TM gives rhombohedral ordered Cs0.25Li0.75Ta0.25Nb0.75S3 (space group R-3) (remark: doubtful: it includes the strain energy of another functional's geometry) a mixing energy relative to CsLi3Ta4S12 and CsLi3Nb4S12 in the Im-3 structure of -0.136 meV atom⁻¹.